Computed values

We ran r2SCAN on a (001)-oriented Sr2OPo surface [P4/nmm] (9.5 Å film) and found that its conduction band minimum below the vacuum level is 1.87 eV.